crystal	case	method	remark	Cu 2p3/2 XPS peak position on a Fermi-referenced binding-energy scale calibrated with one measured line [eV]	Cu 2p3/2 binding energy shift relative to the substrate peak [eV]
clean Cu(111) surface	surface Cu atom (bonded to 9 Cu, and to Ge of the adsorbate; level with the adsorbate-free surface's top heavy atom; one of 2 alike) beside intact adsorbed Ge2H6, coverage 1.14 per nm²	PBEsol ΔSCF on r2SCAN+rVV10 geometries	its lab check passed, but had no case like this; partly dissociated, with a bond stretched by over 18%; at best metastable, as a reacted form is lower	932.62	-0.19